- Mn3Fe4 (C2/m), (110) surface, 3.8 Å film: DFT (r2SCAN) (remark: doubtful: it includes the strain energy of another functional's geometry) surface energy 2.9 J/m²
- orthorhombic Pd3 V2 (Cmcm), (001) slab, 8.7 Å slab: SevenNet-l3i5 (machine-learned potential) surface energy 1.2 J/m²
- monoclinic Mo1 Ta2 W4 (Cm), (010) slab, 6.7 Å slab: PET-OMat-S (machine-learned potential) surface energy 3.0 J/m²
- orthorhombic Mo2 Ta1 Ti1 (Cmcm), (001) slab, 9.0 Å slab: SOGGA (remark: doubtful: it includes the strain energy of another functional's geometry) surface energy 2.7 J/m²